the aqueous reaction HF + Ga(OH)2(SbH2)(H2O) → GaF(OH)2(H2O) + SbH3 (undissociated molecules at 1 mol/L in pure water, no explicit solvent) was studied in ωB97M-V/SMD//B3LYP-D4 (remark: checked against only a few measurements; the continuum hydrates HF too weakly), where its Gibbs free energy of reaction at 25 °C equals -41.0 kJ mol⁻¹ and its electronic energy change of the reaction equals -28.6 kJ mol⁻¹.

Within DLPNO-CCSD(T)/CBS//B3LYP-D4 plus ωB97M-V/SMD solvation, the aqueous reaction HF + H4F2O3Si3 (SMILES F[Si]1(F)O[SiH2]O[SiH2]O1) → SiF3(OSiH2OSiH2OH) (undissociated molecules at 1 mol/L in pure water, no explicit solvent) (remark: checked against only a few measurements; the continuum hydrates HF too weakly) is found to have a Gibbs free energy of reaction at 25 °C of -9.5 kJ mol⁻¹.